We ran optB88-vdW//rev-vdW-DF2 on the reaction NH3* → NH2* + H* on Ru(0001) precovered with 1.3 dmbd per nm² (1.59 nm² cell, dmbd: 2,3-dimethylbutadiene) (remark: the same calculation in rev-vdW-DF2 missed its lab check on clean surfaces' barriers; the clean surface's cell may differ in width) and found that its energy of the transition state less that on the clean surface, both relative to the gas is 0.13 eV.